{"compound": "indium phosphide", "space_group": "F-43m", "system": "substitutional Ga on the P site at the In-core 90° Shockley partial, Burgers vector 1/6⟨112⟩, line along ⟨110⟩, glide plane (111), core structure: glide set, with the double-period reconstruction, one defect per 16.7 Å of line", "method": "DFT-r2SCAN", "shortest bond length of Ga at the dislocation core in the +2 charge state [Å]": 2.55, "Löwdin atomic charge of Ga at the dislocation core (defect charge state +2) [e]": -0.48, "distance of the lowest-energy site from the dislocation core centre, charge state +2 [Å]": 0.3, "Voronoi excess volume, before segregation, of its most favourable core site at charge +2 [%]": 0.9}